[r2SCAN+rVV10] α-cristobalite SiO₂(101) with a single-silanol density of 4.9 nm⁻², reaction O-SiCl3* + H2 → O-SiHCl2* + HCl (co-reactant's ligand exchange; following O-H* + SiCl4 → O-SiCl3* + HCl; the grafted Si is bonded to one O of the surface), 1.63 nm² surface cell: E_HOMO − E_vac of the slab after the reaction step with any gaseous product removed = -8.00 eV, lowest unoccupied orbital energy of the slab on the vacuum scale after the step, once any gaseous product has left = -1.40 eV, μ_after − μ_before for the surface in this step (per cell, outward component, without any gaseous product) = 0.18 e Å
[r2SCAN+rVV10] hydroxylated m-ZrO₂(-111) (2.3 terminal OH, 2.3 bridging OH, 2.3 H₂O per nm²), etch step HBr(g) → Br (on 1 Zr) + H (on 1 O) (HBr splitting its H-Br bond, starting over Zr and O), 1.33 nm² supercell: highest occupied orbital energy of the initial slab on the absolute vacuum scale = -6.65 eV, position of the slab's lowest empty level prior to reaction, with the vacuum level set to zero = -2.17 eV, change in outward dipole moment per cell from the initial surface to the transition state = 0.04 e Å